Simulation summary

DFT (PBEsol) run on adsorbed Mn monomer at a type-B step (triangular microfacet) on Al(111) (remark: the adatom is metastable, as it's lower once it enters or rearranges the surface) finished: energy at the lower step edge relative to the terrace = -1.070 eV
PBE0-D3(BJ)/SMD//B3LYP-D4 run on breaking of the Si-O bond in Si(OH)F₂-OH with H₂F₃⁻ as the aqueous etching species, 3 further explicit waters, etchant at 1 mol/L, associative path (remark: this method missed its lab check; the change with temperature is unreliable) finished: log10 of the pseudo-first-order Eyring rate constant per bond in s⁻¹ at 80 °C and 1 mol/L etchant = 7.2
rev-vdW-DF2 run on dissociation of adsorbed CH₃CHCH₃ into adsorbed CH₃CHCH₂ and H on the Si/Ti-terminated Ti₅Si₃(0001) surface (remark: this method missed its lab check; the program warned about an electronic state; the barrier may be too low, as DFT didn't follow the whole path) finished: ETS − EIS, with the adsorbed reactant as initial state = 0.82 eV
PBEsol + non-self-consistent spin-orbit coupling on rescaled r²SCAN geometries run on TaN (tantalum nitride) (space group Fm-3m, cubic), free-standing (100) nanofilm (thickness 0.66 nm), 3 atomic layers, 300 K, current along [011] (remark: not checked against measurements) finished: ballistic conductance per unit width = 12.8 G₀/nm, ballistic Landauer conductance per cross-sectional area G/A = 1.51 ×10¹⁵ S/m², ballistic G/A as a fraction of the bulk value = 0.957, σ/σ_bulk (same constant τ) = 0.631
LC-ωPBE-D3(BJ)/SMD//B3LYP-D4 run on conversion of H₂O₂ + Si(OH)₃(OGe(OH)₃) to Si(OH)₃(OOH) + Ge(OH)₄ in water, undissociated molecules at 1 mol/L in pure water, no explicit solvent (remark: checked against only a few measurements) finished: free energy of reaction ΔGr (T = 25 °C) = 22.9 kJ/mol
ωB97M-V//ωB97X-D3(BJ) run on Ti(CH₃)Cl₃ + (CH₃)₃CNH₂ → Ti((CH₃)₃CNH)(CH₃)Cl₂ + HCl (protonolysis, gas phase) (remark: this method missed its lab check on activation energies) finished: enthalpy of the singlet transition state relative to the separated reactants at 298 K = 56.9 kJ/mol
DFT-LDA run on a bilayer of α-In2Se3-type Al2Te3 (fourfold side down) in AbBcA BaAcB stacking, sites lettered from the bottom, anions in capitals (remark: not checked against measurements; rough, as the gap is nearly or fully closed) finished: calculated electronic band gap = 0.01 eV
DD-r²SCAN run on beta-Si₃N₄, Mg-C pair (Mg_Si–C_Si), in its lowest form at each charge (remark: not checked against measurements) finished: relaxation volume in charge state -2 with the Fermi level at the valence band maximum = 5.1 Å3, relaxation volume (charge state -2, electron reservoir at the CBM) = 0.6 Å3, formation energy shift per percent of tensile biaxial (001) strain, q = -2, at EF = EV = -183 meV/%, minimum ∂E_form/∂ε over orientations, uniaxial tension along [100] with lateral relaxation, charge state -2, Fermi level at Ev = -159 meV/%, maximum strain derivative of the defect formation energy over orientations, uniaxial tension along [100], charge state -2, Fermi level at the VBM = 74 meV/%
DFT (r2SCAN) run on diamond cubic Si (space group Fd-3m, cubic), Te-Bi pair (Te_Si–Bi_Si), net spin 0 μB at charge +3 and 1 μB at charge +2 (remark: one charge is never the lowest (negative U); the pair isn't bound at some charges; one charge would lose its carrier to a band; such barriers missed their lab check, and real ones can be far lower) finished: height of the crossing point above the initial-state minimum in the configuration coordinate diagram, hole capture at q = +2 = 0.10 eV, Marcus barrier for valence-band hole capture by the +2 charge state = 0.10 eV
rev-vdW-DF2 run on adsorbate-free Mo(110) surface, ordered monolayer of the thiol C7H8S (R-SH → RS* + ½ H2, R = benzyl), 4.77 molecules per nm², 2 per cell (remark: this kind of calculation missed its lab check; such tilts were far too large) finished: average tilt of the tails away from the perpendicular to the surface = 41 degrees
r²SCAN+rVV10 run on α-cristobalite SiO₂(101) surface with 4.9 single silanol groups per nm², band of the O-H stretch of OH bonded to Sn (3 modes per cell) at the reacting site before the step Sn-O-H* + HfCl4 → Sn-O-HfCl3* + HCl (earlier: SnCl4 binds at O-H and loses Cl as HCl, then H2O replaces the grafted group's Cl with OH, releasing HCl (three times)), 1.6 nm² cell finished: average interatomic distance in the bonds that stretch = 0.964 Å, Cartesian harmonic force constant k coupling the two atoms along their bond = 49.3 eV/Å²
optB88-vdW//rev-vdW-DF2 run on CH₃CH₂I adsorbed on the (0001) surface of ruthenium precovered with 0.6 p-cymene per nm², 1.59 nm² cell, cymene: p-cymene (remark: the same calculation in rev-vdW-DF2 missed its lab check on clean surfaces) finished: E_ads (negative if bound) = -1.34 eV
LAK on r²SCAN geometries run on amorphous In-Zn-O with In:Zn = 1:3, O atom (bonded to 4 Zn; 3.79 Å from the defect) at an O vacancy holding one H (charge +1; as H on metal; the missing O was bonded to 4 Zn; nearest metals Zn at 1.9 Å, Zn at 2.0 Å, Zn at 2.0 Å, Zn at 3.0 Å and Zn at 3.5 Å) (remark: such values missed their lab check; a learned potential made the glass) finished: electric quadrupole coupling constant C_Q of the O-17 nucleus = 1.67 MHz
DD-PBE0 on HSE06 geometries run on wurtzite GaN, P-Fe pair (P_N–Fe_Ga), charge 0, spin 5/2, about C3v symmetry finished: total spin population on the Fe atoms = 3.94 electrons, total spin population on the Ga atoms = 0.17 electrons, total spin population on the N atoms = 0.70 electrons, total spin population on the P atoms = 0.19 electrons
r²SCAN+rVV10 run on amorphous HfAl₂O₅ (a-HfAl₂O₅) (remark: a learned potential made the glass) finished: mass density = 5.83 g cm⁻³
LAK on r²SCAN geometries run on amorphous Ga-Zn-O with Ga:Zn = 1:2, Ga atom (bonded to 5 O; 2.62 Å from the defect) at interstitial H (charge +1; as a hydroxyl; nearest metals Zn at 2.3 Å, Zn at 2.5 Å, Ga at 2.6 Å, Zn at 2.8 Å and Ga at 2.9 Å) (remark: such values missed their lab check; a learned potential made the glass; includes a lasting rearrangement of the glass; the sign means little, as η is near 1) finished: ⁷¹Ga quadrupole coupling constant (C_Q) = 11.1 MHz
rev-vdW-DF2//r²SCAN+rVV10 run on fluorine-terminated m-ZrO₂(-111) with a F surface density of 18.0 nm⁻², reaction Zr(OH)* + F* + H2O(g) → Zr(OH)2* + HF(g) at a top Zr atom (originally bonded to 6 F; already out on the surface, 6.4 Å from its lattice site), in a rebuilt form of the surface, 1.33 nm² cell (remark: not checked against measurements; a state may be metastable; includes a rearrangement of the surface; the surface has many rebuilt forms, and lower ones may exist; the surface is metastable, as it has a lower form) finished: reaction energy of the ligand's uptake = 0.04 eV
r²SCAN-D4/SMD//B3LYP-D4 with no outer waters run on complexation reaction [Ge(H₂SiO₄)(OH)₄]²⁻ + H₄SiO₄ = [Ge(H₃SiO₄)₂(OH)₄]²⁻ in water, ligand, in any protonation state: silicate (remark: not checked against measurements, and ωB97M-V/SMD's mean absolute error on binding constants is 9.3 log units) finished: log_10 K (25 °C) = 5.7
HSE06 on r²SCAN geometries run on P63mc phase of GaN incorporating 1.2×10²¹ Hf atoms per cm³ in place of 2.78% of its Ga atoms, periodic array of neutral dopants, at the undoped r2SCAN lattice, no spin-orbit coupling (remark: not checked against measurements) finished: band velocity at EF normalised to the undoped value after correction for band folding by the dopant array = 1.01, spectral weight of the band crossing EF after unfolding = 97 %, Hf character of the band at the Fermi surface = 1.4 %, contribution of the replaced host atom to the band at the Fermi surface before doping = 1.0 %
r²SCAN with semicore states run on amorphous In-Ga-O with In:Ga = 2:1, O atom (bonded to 2 In and 1 Ga at 1.83 to 2.14 Å), defect-free, quenched sample 4 (remark: such values missed their lab check; a learned potential made the glass) finished: electric quadrupole coupling constant C_Q of the O-17 nucleus = 5.52 MHz
RPBE//r²SCAN+rVV10 run on bare hexagonal La2O3(0001), etch step HBr(g) → Br (on 2 La) + H (on 1 O), with the surface's La-O formed (HBr splitting its H-Br bond, starting over La and O), 1.20 nm² cell (remark: not checked against measurements) finished: E_ads before reaction (negative = bound) = 0.05 eV, reaction energy with the separated reactants as the zero of energy = -1.36 eV
binary-encounter-Bethe (BEB) theory on G0W0 levels//ωB97X-D3(BJ) run on gaseous Zn(Me-amd)2, name: bis(N,N'-dimethylacetamidinato)zinc (remark: not checked against measurements) finished: ⟨σ_ion v⟩ for Maxwellian electrons at kT_e = 2 eV = 1.5e-15 m³/s, ⟨σ_ion v⟩ for Maxwellian electrons at kT_e = 3 eV = 9.2e-15 m³/s, ⟨σ_ion v⟩ for Maxwellian electrons at kT_e = 5 eV = 5e-14 m³/s, ⟨σ_ion v⟩ for Maxwellian electrons at kT_e = 10 eV = 2.4e-13 m³/s
CCSD(T)//ωB97X-D3(BJ) run on the gas-phase dissociative ionization e⁻ + MnMe(CO)3 → Mn(CO)3⁺ + CH3 + 2 e⁻ (remark: not checked against measurements; some of this molecule's thresholds have a large triples correction; a ground state's spin is unsure) finished: thermodynamic threshold energy at 0 K = 9.08 eV
optB88-vdW//rev-vdW-DF2 run on the reaction Ni(dmap)2* → Ni(CH3N(CH3)CH2C(CH3)O)(dmap)* + H* on Al/Ni-terminated NiAl(110) precovered with 21.9 Ni per nm², 1.64 nm² cell, dmap: 1-dimethylamino-2-propoxide (remark: the same calculation in rev-vdW-DF2 missed its lab check on clean surfaces' barriers; the clean surface was searched harder than the layer; it binds differently on the clean surface) finished: transition-state destabilisation relative to the clean surface, both energies referenced to the gas (positive = less stable) = -1.21 eV
harmonic transition-state theory on rev-vdW-DF2 run on SiH₂I₂* → SiH₂I* + I* step on Si-terminated Mo₃Si(110) at a PF₃ precoverage of 3.7 nm⁻², 1.35 nm² cell (remark: this method missed its lab check on clean surfaces' barriers; the layer rearranges into a higher form than its reference, and a lower one may exist; only an estimate, as no saddle converged) finished: log10(k1/s⁻¹), forward step, T = 200 °C = 11.7, log10(k1/s⁻¹), forward step, T = 300 °C = 11.8, log10(k1/s⁻¹), forward step, T = 400 °C = 11.9, log10 of the backward rate constant in site⁻¹ s⁻¹ at 300 °C and unit coverages = 6.1, decadic logarithm of the reactive sticking coefficient at 300 °C in the absence of blocking by the layer = 0.0
optB88-vdW//rev-vdW-DF2 run on surface reaction (CH₃)₃CNH₂_ads → CH₃C(CH₂)(CH₃)NH₂_ads + H_ads on Rh(111) with 3.0 × 10¹⁴ cm⁻² of preadsorbed PF₃, 1.01 nm² cell (remark: the same calculation in rev-vdW-DF2 missed its lab check on clean surfaces' barriers) finished: ETS − EIS, with the adsorbed reactant as initial state = 0.98 eV, transition-state destabilisation relative to the clean surface, both energies referenced to the gas (positive = less stable) = -0.11 eV
rev-vdW-DF2 run on reaction IrCp(CO)2* → Ir(cyclo[CCHCHCHCH])(CO)2* + H* on Ir(111) precovered with 7.4 O per nm², 1.61 nm² cell (remark: this method missed its lab check on clean surfaces' barriers; the barrier may be far too high, as the path may not begin at the reactant's lowest pose; it binds differently on the clean surface) finished: transition-state destabilisation relative to the clean surface, both energies referenced to the gas (positive = less stable) = 2.11 eV
hybrid DFT (HSE06) run on O vacancy near the SiO₂/4H-SiC(1-100) interface, 0.4 Å into the amorphous SiO2 from interface 1, at a site bonded to 2 Si (remark: one site in one model; shallow levels aren't counted; its rebonding leaves an atom further out short of a bond; involves a charge that breaks a bond of the interface's own) finished: stable charge state at the VBM of 4H-SiC = 2 e, stable charge state at the CBM of 4H-SiC = -1 e
r²SCAN+rVV10 on rev-vdW-DF2 geometries run on bare monoclinic ZrO2(001), ordered monolayer of the alcohol C10H5F17O (R-OH → RO* + H*, R = 1H,1H,2H,2H-perfluorodecyl, H* on a surface anion), 2.48 molecules per nm², 2 per cell (remark: this kind of calculation missed its lab check; such changes were mostly too negative; the surface may rebuild to a lower form) finished: vacuum level shift ΔE_vac on coating, excluding band bending = -0.43 eV
DD-PBE0 on HSE06 geometries run on 4H-SiC (space group P63mc), As on Si's site next to vanadium (V, which isn't a vacancy) on Si's site, 4H polytype, charge 0, spin 1, on the hexagonal site of Si and the quasi-cubic site of Si, about Cs symmetry, nucleus: V with 4 C at 2.01 to 2.07 Å, part of the defect and with the most spin (remark: transition-metal guests' couplings missed their lab check; the orbital term is left out, and may be large) finished: ⁵¹V isotropic HFCC = -68.1 MHz, dipolar ⁵¹V hyperfine coupling T (A∥ = a_iso + 2T) = 14.9 MHz
DFT (r2SCAN) run on interstitial H near the interfaces of HfO₂ over SiO₂ on Si(110), 3.4 Å into the Si from interface 1, the upper (110) face of Si against SiO2, bonded to 2 Si at charge +1, bonded to 1 Si at charge -1, Fermi level at the VBM of Si, against H2 molecules (remark: one site in one model; its depth differs with its charge; not checked against measurements) finished: ΔEf, charge state -1 = 2.21 eV
DFT (r2SCAN) run on GaSb (space group F-43m), in compression along [111], other stresses relaxed finished: transverse strain along [1-10] at 0.8% compressive strain = 0.1 %, transverse strain along [1-10] at 2% compressive strain = 0.4 %, transverse strain along [1-10] at 4% compressive strain = 0.8 %, transverse strain along [1-10] at 6% compressive strain = 1.3 %, transverse strain along [1-10] at 8% compressive strain = 1.9 %, transverse strain along [1-10] at 10% compressive strain = 2.5 %